Task: estimate the DFT (r2SCAN) result for H hopping between interstitial positions in hexagonal close-packed Ru (path: the lowest for long-range travel along one line) (remark: the same calculation in PBEsol missed its lab check).
Answer: lowest principal value of the saddle's elastic dipole less the ground state's orientation average (positive if it expands the crystal) -0.8 eV, middle principal value of the saddle's elastic dipole less the ground state's orientation average (positive if it expands the crystal) 3.6 eV and highest principal value of the saddle's elastic dipole less the ground state's orientation average (positive if it expands the crystal) 3.6 eV